Relaxed structures from a DFT study of these cases:
- a Ga vacancy with added H near the interface of SiO2 on the polar faces of GaN
- a Ga vacancy near the interface of SiO2 on the polar faces of GaN

They can include metastable forms and reference structures, such as a clean host or a free molecule. Learned potentials proposed many of the starting structures, and made any amorphous part.

A periodic cell (Ga78H7N75O73Si33, charge -2), relaxed in r2SCAN:
266
Lattice="11.4786 0 0 -0.4415 11.4701 0 0.483 -0.349 25.1699" pbc="T T T"
N 2.291 8.863 0.416
N 8.451 7.22 0.495
N 4.585 11.127 0.587
N 9.371 4.197 0.679
N 6.241 4.895 0.726
N 3.213 5.746 0.699
N 0.106 6.494 0.699
N 5.403 8.025 0.668
N 1.877 0.477 0.829
N 0.999 3.483 0.835
N 10.7 9.58 0.805
N 7.713 10.37 0.818
N 10.305 1.205 0.89
N 7.189 1.941 0.877
N 4.1 2.738 0.949
Ga 4.062 9.361 1.217
Ga 8.006 5.448 1.265
Ga 1.869 7.075 1.261
Ga 10.246 7.753 1.254
Ga 7.188 8.565 1.324
Ga 1.017 10.105 1.318
Ga 6.75 0.13 1.382
Ga 3.708 0.898 1.351
Ga 8.966 2.447 1.435
Ga 2.752 4.009 1.434
Ga 11.111 4.753 1.362
Ga 4.989 6.217 1.367
Ga 0.554 1.719 1.501
Ga 5.87 3.2 1.519
Ga 9.444 10.903 1.488
N 8.047 5.506 3.237
N 1.883 7.058 3.227
N 10.238 7.789 3.226
N 4.076 9.332 3.195
N 6.739 0.137 3.322
N 3.664 0.906 3.314
N 11.133 4.736 3.308
N 4.975 6.269 3.295
N 7.178 8.55 3.258
N 1.006 10.085 3.264
N 0.57 1.692 3.41
N 8.939 2.452 3.375
N 5.856 3.205 3.422
N 2.753 3.99 3.356
N 9.405 10.86 3.398
Ga 3.203 5.785 3.945
Ga 0.105 6.538 3.91
Ga 8.492 7.274 3.94
Ga 5.401 8.068 3.929
Ga 2.335 8.828 3.929
Ga 1.9 0.389 3.97
Ga 10.273 1.18 4.031
Ga 7.177 1.913 4.014
Ga 4.072 2.693 4.007
Ga 0.987 3.488 4.002
Ga 9.361 4.254 3.97
Ga 6.304 5.011 3.981
Ga 10.725 9.553 3.953
Ga 7.62 10.328 3.974
Ga 4.531 11.092 3.96
N 1.882 0.391 5.909
N 7.161 1.932 5.937
N 4.066 2.708 5.944
N 0.987 3.473 5.924
N 9.358 4.254 5.909
N 6.293 5.014 5.914
N 3.216 5.773 5.876
N 0.111 6.531 5.865
N 8.492 7.279 5.874
N 5.41 8.068 5.87
N 2.328 8.833 5.862
N 10.723 9.565 5.89
N 7.617 10.34 5.898
N 4.535 11.108 5.894
N 10.271 1.173 5.962
Ga 8.925 2.461 6.548
Ga 11.135 4.745 6.538
Ga 1.895 7.052 6.505
Ga 6.74 0.133 6.571
Ga 3.646 0.898 6.564
Ga 0.58 1.679 6.572
Ga 5.848 3.232 6.569
Ga 2.743 4.011 6.565
Ga 8.039 5.529 6.603
Ga 4.977 6.303 6.55
Ga 10.242 7.798 6.554
Ga 7.17 8.559 6.623
Ga 4.099 9.323 6.619
Ga 1.001 10.082 6.574
Ga 9.383 10.822 6.562
N 1.915 7.045 8.422
N 6.749 0.153 8.51
N 3.626 0.946 8.501
N 0.591 1.682 8.519
N 8.91 2.465 8.468
N 5.838 3.249 8.511
N 2.713 4.036 8.5
N 11.133 4.72 8.474
N 4.968 6.226 8.497
N 10.266 7.786 8.495
N 7.264 8.573 8.485
N 4.005 9.402 8.488
N 0.959 10.106 8.53
N 9.407 10.839 8.495
N 8.026 5.512 8.559
H 5.214 7.177 8.81
Ga 10.25 1.175 9.022
Ga 0.155 6.531 9.007
Ga 7.149 1.941 9.135
Ga 4.04 2.747 9.069
Ga 9.361 4.233 9.136
Ga 2.334 8.822 9.103
Ga 4.526 11.097 9.088
Ga 1.898 0.391 9.196
Ga 0.973 3.468 9.183
Ga 3.202 5.803 9.201
Ga 8.443 7.326 9.2
Ga 10.708 9.554 9.184
Ga 7.617 10.279 9.156
Ga 6.27 5.005 9.27
N 10.225 1.18 10.902
N 0.223 6.514 10.878
N 3.982 2.753 10.958
N 2.373 8.788 11.045
N 7.124 1.942 11.085
N 9.354 4.204 11.072
N 3.237 5.758 11.121
N 7.73 10.349 11.114
N 4.537 11.126 11.074
N 0.902 3.424 11.199
N 8.513 7.266 11.199
N 10.794 9.497 11.231
N 1.92 0.394 11.263
N 6.217 4.947 11.277
Ga 4.196 9.247 11.339
Ga 11.106 4.833 11.61
Ga 10.344 7.619 11.615
N 5.49 8.026 11.607
Ga 6.782 0.125 11.678
Ga 3.751 1.006 11.671
Ga 0.435 1.565 11.676
Ga 8.914 2.414 11.669
Ga 5.722 3.112 11.728
Ga 9.515 10.891 11.674
Ga 2.717 4 11.801
Ga 8.019 5.456 11.78
Ga 1.909 7.015 11.774
Ga 7.245 8.608 11.939
Ga 1.123 10.01 11.88
Ga 4.924 6.283 12.039
O 10.696 5.955 13.103
O 10.934 0.303 13.201
O 4.901 2.062 13.215
H 2.674 3.936 13.329
H 1.702 6.952 13.287
O 6.702 -0.112 13.448
O 8.995 2.061 13.453
O 8.21 5.284 13.577
O 1.478 9.748 13.647
O 7.589 9.026 13.716
O 4.754 6.157 13.891
Si 9.839 0.959 14.266
Si 9.632 5.555 14.258
Si 7.122 10.406 14.411
Si 4.977 2.431 14.805
O 6.108 3.61 14.902
O 3.209 8.066 14.921
Si 2.403 9.47 14.916
O 8.487 11.221 14.858
O 3.539 10.64 14.971
O 10.115 4.266 15.092
Si 3.915 6.632 15.168
O 3.537 2.956 15.333
O 9.63 6.833 15.27
O 10.623 1.684 15.488
O 2.737 5.523 15.458
O 6.112 10.246 15.7
O 5.412 1.2 15.756
O 0.988 3.494 15.753
Si 10.901 3.195 15.991
Si 2.499 4.014 15.974
Si 4.745 11.074 15.961
O 7.377 5.833 16.056
Si 6.801 4.3 16.185
O 1.533 9.527 16.28
Si 8.533 6.937 16.433
O 4.778 6.773 16.591
O 8.184 8.509 16.677
O 7.923 3.287 16.756
O 10.497 9.871 16.867
O 5.646 4.425 17.327
O 10.372 3.299 17.545
Si 0.501 9.581 17.486
Si 9.014 9.645 17.491
O 4.252 10.791 17.485
O 2.679 4.021 17.566
O 8.103 10.967 17.712
Si 5.283 5.912 17.882
O 9.13 6.455 17.867
Si 8.834 3.186 18.096
O 0.521 8.168 18.308
O 0.932 10.788 18.506
O 6.615 6.414 18.717
O 8.562 1.808 18.886
Si 2.761 4.835 18.936
Si 4.869 -0.179 19.009
Si 8.001 0.302 19.023
O 4.085 5.775 18.96
O 9.365 9.177 19.013
O 8.384 4.359 19.135
Si 8.156 5.967 19.069
O 6.411 0.267 19.177
O 1.469 5.789 19.162
O 3.984 1.165 19.254
Si 1.005 7.282 19.578
Si 1.193 -0.157 20.035
O 2.869 3.653 20.016
O 4.003 10.056 20.001
O 2.291 8.015 20.227
O 1.654 1.374 20.286
Si 3.125 2.088 20.285
Si 9.436 10.092 20.354
O 8.136 11.046 20.364
O 10.682 11.117 20.43
O 8.62 6.636 20.458
O 11.258 7.101 20.647
Si 2.861 9.358 20.931
O 1.64 10.415 21.037
Si 9.801 7.357 21.299
O 9.545 8.949 21.476
O 3.983 2.172 21.647
O 5.346 0.019 22.332
O 3.241 8.925 22.456
Si 4.841 1.463 22.797
O 9.675 6.754 22.822
O 5.735 8.956 23.382
O 6.058 2.233 23.55
O 4.912 4.459 23.493
O 11.06 4.592 23.516
O 2.324 5.053 23.537
O 1.116 7.653 23.486
O 9.786 2.234 23.587
O 8.359 4.405 23.6
O 6.981 6.569 23.637
O 1.118 1.193 23.703
O 7.785 -0.246 23.771
O 4.285 6.903 23.776
O 8.329 8.647 23.796
Si 2.282 8.707 23.772
O 1.643 10.211 23.845
Ga 5.599 10.691 23.785
O 9.909 10.666 23.796
O 3.693 1.045 23.931
Ga 0.756 5.903 23.921
Si 8.533 7.063 23.933
Si 9.789 3.771 24.029
Ga 6.601 4.004 23.961
Ga 10.856 0.902 24.098
Si 3.774 5.382 24.079
Si 5.737 7.559 24.074
Si 2.307 0.287 24.246
Si 8.446 10.179 24.225
H 7.643 1.561 25.022
H 1.491 3.08 24.982
H 11.129 9.35 24.959
H 4.655 2.415 25.105

A periodic cell (Ga78H7N75O73Si33, charge -2), relaxed in r2SCAN:
266
Lattice="11.4786 0 0 -0.4415 11.4701 0 0.483 -0.349 25.1699" pbc="T T T"
N 2.292 8.864 0.417
N 8.453 7.221 0.495
N 4.587 11.128 0.589
N 9.372 4.197 0.678
N 6.243 4.895 0.722
N 3.213 5.746 0.696
N 0.106 6.494 0.699
N 5.404 8.027 0.667
N 1.879 0.478 0.832
N 0.999 3.483 0.835
N 10.701 9.581 0.807
N 7.715 10.371 0.819
N 10.306 1.205 0.892
N 7.191 1.942 0.877
N 4.102 2.738 0.947
Ga 4.064 9.361 1.217
Ga 8.007 5.448 1.265
Ga 1.869 7.074 1.26
Ga 10.247 7.753 1.256
Ga 7.19 8.565 1.324
Ga 1.018 10.106 1.319
Ga 6.753 0.132 1.382
Ga 3.71 0.9 1.352
Ga 8.967 2.449 1.436
Ga 2.753 4.009 1.433
Ga 11.112 4.754 1.363
Ga 4.989 6.215 1.364
Ga 0.555 1.72 1.502
Ga 5.871 3.201 1.518
Ga 9.446 10.904 1.491
N 8.05 5.509 3.234
N 1.883 7.06 3.225
N 10.241 7.791 3.228
N 4.079 9.332 3.199
N 6.742 0.139 3.324
N 3.666 0.909 3.317
N 11.134 4.738 3.308
N 4.976 6.267 3.288
N 7.181 8.552 3.257
N 1.007 10.087 3.267
N 0.571 1.693 3.411
N 8.941 2.453 3.376
N 5.857 3.204 3.419
N 2.754 3.99 3.353
N 9.407 10.861 3.401
Ga 3.205 5.786 3.947
Ga 0.106 6.538 3.912
Ga 8.494 7.275 3.941
Ga 5.407 8.057 3.926
Ga 2.334 8.826 3.921
Ga 1.902 0.392 3.971
Ga 10.275 1.183 4.032
Ga 7.178 1.917 4.017
Ga 4.075 2.699 4.01
Ga 0.99 3.491 4.005
Ga 9.361 4.257 3.971
Ga 6.305 5.013 3.984
Ga 10.726 9.554 3.955
Ga 7.622 10.329 3.975
Ga 4.535 11.098 3.952
N 1.887 0.393 5.913
N 7.163 1.931 5.94
N 4.069 2.711 5.948
N 0.988 3.474 5.925
N 9.36 4.256 5.909
N 6.301 5.014 5.904
N 3.208 5.776 5.865
N 0.111 6.535 5.868
N 8.493 7.284 5.876
N 5.416 8.058 5.865
N 2.331 8.837 5.865
N 10.73 9.567 5.895
N 7.621 10.343 5.901
N 4.536 11.111 5.898
N 10.275 1.175 5.963
Ga 8.928 2.465 6.549
Ga 11.135 4.745 6.539
Ga 1.899 7.042 6.508
Ga 4.108 9.316 6.519
Ga 6.751 0.138 6.575
Ga 3.648 0.909 6.561
Ga 0.583 1.684 6.574
Ga 5.853 3.245 6.581
Ga 2.745 4.021 6.575
Ga 8.034 5.531 6.603
Ga 4.972 6.284 6.623
Ga 10.242 7.798 6.558
Ga 7.17 8.558 6.624
Ga 1.003 10.086 6.572
Ga 9.389 10.826 6.563
N 1.916 7.038 8.427
N 6.768 0.149 8.521
N 3.644 0.906 8.505
N 0.599 1.669 8.523
N 8.92 2.464 8.47
N 5.852 3.224 8.516
N 2.69 4.002 8.504
N 11.128 4.718 8.475
N 4.931 6.188 8.481
N 10.261 7.791 8.499
N 7.256 8.608 8.486
N 4.068 9.374 8.467
N 1.017 10.092 8.537
N 9.44 10.841 8.498
N 8.021 5.52 8.555
H 4.788 8.688 8.745
Ga 10.26 1.181 9.027
Ga 0.152 6.525 9.005
Ga 7.161 1.952 9.139
Ga 4.05 2.75 9.061
Ga 9.349 4.243 9.134
Ga 2.329 8.778 9.137
Ga 4.561 11.14 9.131
Ga 1.907 0.395 9.213
Ga 0.968 3.464 9.183
Ga 6.213 5.066 9.233
Ga 3.257 5.792 9.185
Ga 8.414 7.332 9.194
Ga 10.732 9.549 9.183
Ga 7.654 10.294 9.166
N 10.23 1.186 10.909
N 0.219 6.522 10.876
N 3.984 2.758 10.951
N 7.128 1.948 11.093
N 9.349 4.211 11.07
N 3.227 5.761 11.126
N 2.389 8.799 11.063
N 7.739 10.36 11.125
N 4.537 11.133 11.098
N 0.897 3.43 11.201
N 8.502 7.277 11.198
N 10.799 9.502 11.227
N 1.928 0.403 11.277
N 6.209 4.964 11.271
Ga 4.175 9.286 11.505
Ga 11.101 4.838 11.607
Ga 10.335 7.622 11.608
Ga 6.797 0.138 11.695
Ga 3.757 1.033 11.707
Ga 0.44 1.579 11.676
Ga 8.918 2.424 11.673
Ga 5.725 3.134 11.706
N 5.475 8.063 11.664
Ga 9.523 10.897 11.682
Ga 2.717 4.007 11.797
Ga 8.007 5.46 11.772
Ga 1.905 7.006 11.777
Ga 1.115 10.019 11.886
Ga 4.919 6.29 12.025
Ga 7.247 8.617 11.952
O 10.692 5.958 13.1
O 10.926 0.289 13.211
O 4.885 2.044 13.21
H 2.669 3.907 13.325
H 1.685 6.974 13.289
O 6.688 -0.133 13.457
O 8.99 2.054 13.455
O 8.206 5.285 13.57
O 1.489 9.751 13.646
O 7.608 9.029 13.728
O 4.75 6.159 13.886
Si 9.835 0.956 14.272
Si 9.627 5.554 14.253
Si 7.123 10.401 14.424
Si 4.968 2.421 14.801
O 6.099 3.6 14.893
O 3.203 8.062 14.923
Si 2.402 9.467 14.922
O 8.476 11.229 14.875
O 3.543 10.633 14.97
O 10.109 4.263 15.083
Si 3.915 6.627 15.164
O 3.53 2.946 15.334
O 9.626 6.83 15.269
O 10.623 1.683 15.488
O 2.738 5.517 15.455
O 0.982 3.497 15.749
O 6.111 10.237 15.71
O 5.411 1.195 15.755
Si 10.896 3.197 15.987
Si 2.495 4.011 15.971
Si 4.745 11.069 15.966
O 7.373 5.826 16.051
Si 6.794 4.293 16.176
O 1.529 9.531 16.282
Si 8.528 6.929 16.431
O 4.775 6.771 16.589
O 8.18 8.502 16.68
O 7.915 3.281 16.75
O 10.493 9.864 16.866
O 5.639 4.42 17.317
O 10.365 3.301 17.54
Si 0.497 9.578 17.489
Si 9.011 9.638 17.492
O 4.244 10.789 17.487
O 2.672 4.017 17.564
O 8.099 10.959 17.712
Si 5.279 5.906 17.877
O 9.126 6.447 17.864
Si 8.827 3.181 18.09
O 0.522 8.164 18.308
O 0.925 10.787 18.508
O 6.611 6.407 18.713
O 8.56 1.803 18.88
Si 2.757 4.83 18.934
Si 4.865 -0.182 19.011
Si 7.998 0.297 19.022
O 4.082 5.769 18.956
O 9.365 9.172 19.014
O 8.376 4.352 19.132
Si 8.151 5.96 19.067
O 6.407 0.263 19.175
O 1.466 5.785 19.163
O 3.981 1.162 19.255
Si 1.004 7.278 19.578
Si 1.188 -0.161 20.038
O 2.865 3.649 20.014
O 4 10.053 20.003
O 2.291 8.01 20.228
O 1.651 1.369 20.291
Si 3.123 2.085 20.287
Si 9.432 10.089 20.355
O 8.132 11.043 20.364
O 10.678 11.114 20.434
O 8.618 6.629 20.455
O 11.255 7.101 20.646
Si 2.858 9.354 20.933
O 1.636 10.409 21.037
Si 9.797 7.354 21.297
O 9.537 8.945 21.476
O 3.981 2.171 21.648
O 5.348 0.019 22.332
O 3.24 8.925 22.457
Si 4.842 1.463 22.797
O 9.673 6.752 22.821
O 5.736 8.957 23.381
O 6.058 2.233 23.549
O 4.913 4.46 23.489
O 11.061 4.592 23.514
O 2.325 5.056 23.532
O 1.115 7.655 23.489
O 9.787 2.234 23.587
O 8.36 4.404 23.598
O 6.982 6.57 23.636
O 1.12 1.194 23.706
O 7.787 -0.245 23.772
O 4.286 6.904 23.775
O 8.33 8.648 23.797
Si 2.282 8.708 23.774
O 1.643 10.212 23.848
Ga 5.601 10.691 23.786
O 9.911 10.666 23.796
O 3.695 1.042 23.931
Ga 0.757 5.903 23.92
Si 8.534 7.064 23.933
Si 9.789 3.771 24.028
Ga 6.602 4.004 23.959
Ga 10.857 0.903 24.1
Si 3.775 5.382 24.076
Si 5.739 7.561 24.074
Si 2.309 0.287 24.248
Si 8.447 10.18 24.226
H 7.646 1.561 25.021
H 1.489 3.08 24.982
H 11.13 9.35 24.961
H 4.658 2.413 25.102

A periodic cell (Ga78H7N75O73Si33, charge -1, net moment 1 μB), relaxed in r2SCAN:
266
Lattice="11.4786 0 0 -0.4415 11.4701 0 0.483 -0.349 25.1699" pbc="T T T"
N 2.289 8.861 0.419
N 8.448 7.216 0.499
N 4.582 11.125 0.589
N 9.368 4.194 0.685
N 6.237 4.893 0.73
N 3.209 5.744 0.701
N 0.103 6.491 0.701
N 5.4 8.022 0.671
N 1.874 0.474 0.833
N 0.995 3.48 0.837
N 10.697 9.576 0.809
N 7.71 10.367 0.826
N 10.302 1.202 0.893
N 7.185 1.94 0.881
N 4.097 2.735 0.951
Ga 10.242 7.748 1.248
Ga 4.059 9.359 1.209
Ga 3.705 0.896 1.343
Ga 8.002 5.444 1.26
Ga 1.865 7.073 1.256
Ga 7.186 8.561 1.317
Ga 1.015 10.102 1.312
Ga 6.747 0.128 1.375
Ga 8.964 2.444 1.432
Ga 2.748 4.007 1.429
Ga 11.108 4.751 1.357
Ga 4.984 6.213 1.362
Ga 0.551 1.716 1.497
Ga 5.866 3.198 1.516
Ga 9.443 10.901 1.484
N 8.043 5.503 3.242
N 1.879 7.055 3.23
N 10.236 7.786 3.229
N 4.073 9.33 3.198
N 6.737 0.136 3.324
N 3.661 0.903 3.314
N 11.129 4.734 3.31
N 4.97 6.265 3.297
N 7.174 8.548 3.263
N 1.003 10.082 3.266
N 0.567 1.688 3.412
N 8.936 2.449 3.379
N 5.851 3.202 3.425
N 2.749 3.986 3.356
N 9.404 10.858 3.401
Ga 3.196 5.78 3.938
Ga 0.103 6.534 3.903
Ga 8.491 7.269 3.925
Ga 5.393 8.063 3.91
Ga 2.331 8.825 3.923
Ga 10.725 9.55 3.945
Ga 1.897 0.386 3.964
Ga 10.272 1.18 4.024
Ga 7.173 1.912 4.008
Ga 4.067 2.689 4.001
Ga 0.983 3.485 3.997
Ga 9.358 4.251 3.965
Ga 6.3 5.007 3.976
Ga 7.62 10.332 3.957
Ga 4.528 11.092 3.952
N 1.879 0.386 5.91
N 7.157 1.928 5.939
N 4.061 2.704 5.944
N 0.98 3.469 5.923
N 9.351 4.253 5.912
N 6.287 5.011 5.917
N 3.209 5.768 5.876
N 0.105 6.528 5.868
N 8.487 7.278 5.879
N 5.402 8.061 5.872
N 2.328 8.83 5.865
N 10.724 9.561 5.892
N 7.617 10.338 5.899
N 4.533 11.106 5.894
N 10.268 1.169 5.964
Ga 8.921 2.458 6.544
Ga 11.13 4.739 6.534
Ga 4.963 6.288 6.545
Ga 1.891 7.047 6.5
Ga 10.246 7.796 6.54
Ga 7.155 8.556 6.525
Ga 9.392 10.822 6.549
Ga 6.734 0.135 6.564
Ga 3.641 0.896 6.559
Ga 0.579 1.675 6.567
Ga 5.841 3.227 6.564
Ga 2.735 4.003 6.56
Ga 8.032 5.519 6.598
Ga 4.09 9.328 6.603
Ga 1.001 10.08 6.574
N 1.908 7.043 8.42
N 7.384 8.617 8.441
N 6.748 0.153 8.512
N 3.626 0.93 8.501
N 0.588 1.671 8.518
N 8.905 2.457 8.467
N 5.83 3.246 8.509
N 2.703 4.02 8.498
N 11.124 4.716 8.473
N 4.955 6.218 8.496
N 10.238 7.794 8.493
N 4.049 9.381 8.486
N 0.976 10.092 8.538
N 9.413 10.818 8.495
N 8.013 5.508 8.562
H 5.132 7.171 8.835
Ga 10.253 1.176 9.023
Ga 0.149 6.523 9.005
Ga 7.142 1.951 9.139
Ga 4.034 2.736 9.073
Ga 9.358 4.22 9.139
Ga 2.357 8.808 9.11
Ga 4.523 11.097 9.1
Ga 1.898 0.387 9.208
Ga 0.964 3.459 9.187
Ga 3.182 5.781 9.2
Ga 8.489 7.262 9.247
Ga 10.727 9.545 9.21
Ga 7.64 10.371 9.194
Ga 6.254 4.994 9.278
N 10.223 1.171 10.9
N 0.223 6.513 10.869
N 3.979 2.748 10.959
N 7.121 1.942 11.086
N 9.351 4.201 11.074
N 3.234 5.753 11.118
N 2.383 8.785 11.05
N 7.731 10.352 11.125
N 4.537 11.125 11.083
N 0.894 3.42 11.206
N 8.514 7.26 11.206
N 10.794 9.483 11.249
N 1.919 0.392 11.268
N 6.213 4.941 11.276
Ga 4.199 9.252 11.368
N 5.507 8.017 11.539
Ga 11.104 4.836 11.607
Ga 6.777 0.134 11.697
Ga 3.749 1.008 11.693
Ga 0.43 1.559 11.696
Ga 8.913 2.408 11.671
Ga 5.715 3.108 11.738
Ga 10.353 7.596 11.671
Ga 9.526 10.889 11.694
Ga 2.715 3.995 11.806
Ga 8.01 5.443 11.791
Ga 1.909 7.01 11.774
Ga 1.129 10.008 11.892
Ga 4.924 6.281 12.03
Ga 7.246 8.605 11.952
O 10.656 6.018 13.074
O 10.946 0.322 13.2
O 4.902 2.053 13.215
H 2.678 3.931 13.332
H 1.685 6.946 13.283
O 8.982 2.051 13.45
O 6.699 -0.128 13.456
O 8.203 5.291 13.582
O 7.586 9.016 13.719
O 1.485 9.755 13.652
O 4.769 6.186 13.874
Si 9.84 0.965 14.272
Si 9.625 5.578 14.259
Si 7.126 10.399 14.424
Si 4.982 2.43 14.811
O 8.501 11.209 14.842
O 6.105 3.618 14.892
O 3.208 8.068 14.902
Si 2.409 9.475 14.924
O 10.155 4.276 15.035
O 3.551 10.64 14.971
Si 3.923 6.639 15.16
O 3.541 2.95 15.334
O 9.632 6.843 15.277
O 2.754 5.517 15.43
O 10.617 1.698 15.486
O 1 3.493 15.742
O 6.12 10.244 15.709
O 5.429 1.2 15.754
Si 10.911 3.213 15.977
Si 2.508 4.018 15.972
O 7.38 5.845 16.048
Si 4.752 11.076 15.971
Si 6.8 4.312 16.177
O 1.543 9.53 16.286
Si 8.531 6.948 16.441
O 4.781 6.781 16.58
O 7.93 3.302 16.736
O 8.19 8.522 16.676
O 10.507 9.873 16.865
O 5.646 4.435 17.317
O 10.372 3.336 17.522
Si 0.509 9.582 17.493
Si 9.026 9.652 17.495
O 4.255 10.798 17.491
O 2.679 4.043 17.561
O 8.117 10.976 17.705
Si 5.284 5.923 17.877
O 9.131 6.465 17.869
Si 8.837 3.201 18.081
O 0.526 8.166 18.308
O 0.938 10.788 18.513
O 6.617 6.425 18.708
O 8.576 1.819 18.864
Si 2.765 4.847 18.939
Si 4.882 -0.175 19.017
Si 8.014 0.314 19.015
O 4.087 5.791 18.953
O 9.375 9.185 19.016
O 8.379 4.366 19.125
Si 8.154 5.974 19.07
O 6.424 0.275 19.169
O 1.473 5.795 19.176
O 3.995 1.166 19.267
Si 1.007 7.289 19.584
Si 1.203 -0.148 20.041
O 2.887 3.66 20.01
O 4.022 10.055 20.005
O 2.289 8.03 20.234
O 1.654 1.388 20.279
Si 3.13 2.095 20.288
Si 9.443 10.1 20.358
O 8.15 11.064 20.359
O 10.696 11.114 20.447
O 8.618 6.638 20.461
O 11.256 7.114 20.651
Si 2.872 9.369 20.934
O 1.665 10.441 21.044
Si 9.798 7.364 21.299
O 9.531 8.954 21.481
O 3.972 2.178 21.66
O 5.348 0.026 22.328
O 3.244 8.932 22.462
Si 4.838 1.465 22.8
O 9.675 6.755 22.824
O 5.735 8.955 23.386
O 4.911 4.46 23.495
O 11.059 4.586 23.523
O 2.321 5.049 23.541
O 1.116 7.65 23.489
O 6.052 2.232 23.562
O 9.774 2.23 23.598
O 8.358 4.411 23.611
O 6.977 6.565 23.639
O 1.116 1.195 23.711
O 7.783 -0.246 23.783
O 4.279 6.904 23.78
O 8.324 8.641 23.808
Si 2.28 8.706 23.769
Ga 5.597 10.691 23.777
O 9.908 10.66 23.807
O 3.695 1.032 23.938
Ga 0.753 5.901 23.914
Si 8.53 7.056 23.931
O 1.632 10.206 23.854
Si 9.785 3.768 24.032
Ga 6.599 4.003 23.957
Ga 10.852 0.9 24.095
Si 3.771 5.381 24.077
Si 5.735 7.557 24.073
Si 2.304 0.283 24.245
Si 8.443 10.175 24.228
H 7.64 1.56 25.025
H 1.486 3.077 24.984
H 11.126 9.346 24.963
H 4.657 2.413 25.107
